{"formula": "O vacancy with added F near the interface of amorphous Al2O3 on β-Ga2O3(-201)", "case": "at a depth of 1.1 Å inside the β-Ga2O3, measured from interface 1", "xc": "hybrid DFT (HSE06)", "remark": "one site in one model; not checked against measurements", "binding energy (positive if bound) relative to interstitial F 4.5 Å into the β-Ga2O3 (Fermi level at the VBM of β-Ga2O3) [eV]": 4.99}